greenockite (CdS), Bi_S defect by r2SCAN+rVV10 (remark: the spin is unsure) → no. of unpaired e⁻ (charge +3) 0.0, no. of unpaired e⁻ (charge +1) 2, no. of unpaired e⁻ (charge 0) 1, no. of unpaired e⁻ (charge -1) 0.0, Bi site-projected magnetic moment inside the PAW augmentation sphere, defect charge +1 0.88 μ_B, Bi site-projected magnetic moment inside the PAW augmentation sphere, defect charge 0 0.42 μ_B
cubic AlGa3P4 (space group P-43m), Hf_Al defect, atomically ordered alloy by DFT-r2SCAN (remark: the spin is unsure) → no. of unpaired e⁻ (charge +1) 0.0, no. of unpaired e⁻ (charge 0) 1, no. of unpaired e⁻ (charge -1) 2, Hf site-projected magnetic moment inside the PAW augmentation sphere, defect charge 0 0.39 μ_B, Hf site-projected magnetic moment inside the PAW augmentation sphere, defect charge -1 0.63 μ_B
luzonite AlGa3As4, P_Ga defect, atomically ordered alloy by DFT-r2SCAN → no. of unpaired e⁻ (charge +2) 0.0, no. of unpaired e⁻ (charge +1) 1, no. of unpaired e⁻ (charge 0) 0.0, no. of unpaired e⁻ (charge -1) 1, P site-projected magnetic moment inside the PAW augmentation sphere, defect charge +1 0.10 μ_B, P site-projected magnetic moment inside the PAW augmentation sphere, defect charge -1 0.17 μ_B
cristobalite-like GeSe2 (space group I-42d), interstitial Ti by r2SCAN+rVV10 (remark: a lower state may be missing; the spin is unsure) → no. of unpaired e⁻ (charge +3) 1, no. of unpaired e⁻ (charge +2) 2, no. of unpaired e⁻ (charge 0) 2, no. of unpaired e⁻ (charge -1) 1, no. of unpaired e⁻ (charge -2) 0.0, no. of unpaired e⁻ (charge -3) 1
rhombohedral perovskite AlLaO3, Au_i defect by DFT-r2SCAN (remark: the spin is unsure; a lower state may be missing) → no. of unpaired e⁻ (charge +3) 0.0, no. of unpaired e⁻ (charge +2) 1, no. of unpaired e⁻ (charge +1) 0.0, Au site-projected magnetic moment inside the PAW augmentation sphere, defect charge +2 0.40 μ_B
argutite (GeO2), Mn_Ge defect by DFT-r2SCAN → no. of unpaired e⁻ (charge 0) 3, Mn site-projected magnetic moment inside the PAW augmentation sphere, defect charge 0 2.80 μ_B
Al2MgO4 spinel, Ir_Mg defect by DFT-r2SCAN (remark: the spin is unsure) → no. of unpaired e⁻ (charge +3) 0.0, no. of unpaired e⁻ (charge +2) 1, no. of unpaired e⁻ (charge +1) 2, no. of unpaired e⁻ (charge 0) 3, no. of unpaired e⁻ (charge -2) 1, no. of unpaired e⁻ (charge -3) 0.0
Al2SbAs (space group P-4m2), Sn on Sb's site, an ordered alloy by r2SCAN+rVV10 (remark: the spin is unsure) → no. of unpaired e⁻ (charge 0) 1, no. of unpaired e⁻ (charge -1) 0.0, Sn site-projected magnetic moment inside the PAW augmentation sphere, defect charge 0 0.19 μ_B
zircon-type ZrSiO4, Pt_Si defect by DFT-r2SCAN (remark: the spin is unsure) → no. of unpaired e⁻ (charge +1) 1, no. of unpaired e⁻ (charge 0) 0.0, no. of unpaired e⁻ (charge -1) 1, no. of unpaired e⁻ (charge -2) 0.0, no. of unpaired e⁻ (charge -3) 1, no. of unpaired e⁻ (charge -4) 0.0
rhombohedral GaInZnO4 (space group R3m), Ba_In defect by DFT-r2SCAN → no. of unpaired e⁻ (charge +1) 0.0